[Al(C2H4NO2)(H2O)4]²⁺ in aqueous solution, octahedral, singlet, ligand bound by 1 O on N and 1 carbonyl O, protonated at amide N; ligand, in any protonation state: acetohydroxamate by B3LYP-D4/C-PCM with 12 explicit outer waters → mean bond length from Al to the ligand's O on N 1.906 Å, mean bond length from Al to the ligand's carbonyl O 1.931 Å, mean bond length ⟨Al–O_w⟩ 1.900 angstrom, number of hydrogen bonds accepted from the solute by outer-shell water molecules 9, total number of HBs accepted from the outer solvating waters 3